Compound; Symmetry; System; Functional; Remark; Result
CaTbPd2P2; P63/mmc, No. 194; (0001) slab; the study of adsorption in HSE06 (starting from r²SCAN's structures); -; "E_ads(H) from HSE06 -0.55 eV; E_ads of CO (HSE06) -0.47 eV; ΔE_ads(H) − ΔE_ads(CO) (HSE06) -0.07 eV"
LaCu3S3; R-3, No. 148; -; HSE06+D3; -; calculated band gap Eg 2.11 eV
Ta8Nb4N11; R-3m; (10-17) surface; DFT (r2SCAN); -; surface energy 2.94 J/m^2
Sn5Te6; R-3m; -; DFT (r2SCAN); -; formation energy per atom -0.25 eV atom⁻¹
LiMgSn2Ta3WO16; P-421m, No. 113; -; DFT (r2SCAN); -; total magnetic moment per atom 0.00 Bohr magnetons per atom
AlGeO2(AsO4); P1, No. 1; -; DFT (r2SCAN); -; total magnetic moment per atom 0.00 Bohr magnetons per atom
Ga3AlSbAs3; R3m; -; hybrid DFT (HSE06); -; V/N 24.4 Å^3/atom
Mg2SiO4 (magnesium orthosilicate); Fd-3m, No. 227; interstitial hydrogen atom; DFT (r2SCAN); -; "E_bind (single H interstitial) -3.56 eV; volume occupied by a single inserted H atom 3.1 Å3; H-induced change in net cell magnetic moment (one atom added) 1 Bohr magnetons"
CdSe3I2; P-3, No. 147; -; DFT (r2SCAN); -; V/N 36.5 Å^3/atom
BaSc6In7Te14; R-3; -; r²SCAN+rVV10; -; formation energy per atom -1.00 eV atom⁻¹
Y5CSe4; I4/m, No. 87; (0 0 1) slab; DFT (r2SCAN); on (001), N next to Y, H to C; EFS(NH3 dissociation, adjacent fragments, r²SCAN) -1.05 eV
BaPt5Si; P4/mmm, No. 123; -; DFT (r2SCAN); -; V/N 18.0 Å^3/atom
PdBi3; P2/c, No. 13; -; DFT (r2SCAN); -; "shear modulus 15 GPa; elastic modulus (E) 42 GPa"
GaCr(BO3)2; R-3, No. 148; -; hybrid DFT (HSE06); the magnetic order is undecided; total magnetic moment per atom 0.30 Bohr magnetons per atom
NaTi3Ru3AlTe; I-4m2, No. 119; -; DFT (r2SCAN); -; total magnetic moment per atom 0.00 Bohr magnetons per atom
Hf4Ta12InSe7; P4mm, No. 99; -; r²SCAN+rVV10; -; total magnetic moment per atom 0.00 Bohr magnetons per atom
KNbTeO6; P312, No. 149; -; DFT (r2SCAN); -; calculated band gap Eg 2.70 eV
Ca3PtO6; R-3; -; DFT (r2SCAN); -; "shear modulus 40 GPa; elastic modulus (E) 108 GPa"
FeTi4Ge3O16; Pmmm; -; r²SCAN+U; -; V/N 10.0 Å^3/atom
BaNiC2; I-4m2, No. 119; -; DFT (PBEsol); -; "shear modulus 22 GPa; elastic modulus (E) 59 GPa"
Mg6Cd2S7Cl2; Immm, No. 71; -; hybrid DFT (HSE06); -; calculated band gap Eg 3.15 eV
Cs3Na9(BO3)4; P1, No. 1; -; DFT (r2SCAN); -; "theoretical density 3.54 g/cm^3; E_coh 4.63 eV atom⁻¹"
CoNi3Pt2; P2/m, No. 10; -; DFT (r2SCAN); -; incompressibility 215 GPa
Ba4Sb2O; P4/nmm, No. 129; -; hybrid DFT (HSE06); -; calculated lowest direct bandgap 1.12 eV